Computed values

Formula & Method & Length of the C–N bond in the adsorbed state [Å] \\
\hline
CHCN adsorbate on the Co/Si-terminated CoSi$_{2}$(110) facet & rev-vdW-DF2 & 1.22 \\